{"formula": "thallium bismuth sulfide", "sg": "R-3m, no. 166", "xc": "HSE06, corrected for spin-orbit coupling", "computed E_gap [eV]": 0.4, "measured": "band gap 0.4 eV"}
{"formula": "orthorhombic copper germanate", "xc": "RPBE", "remark": "it relaxed far from the starting structure; in its own antiferromagnetic order", "net spin moment [Bohr magnetons per atom]": 0.0}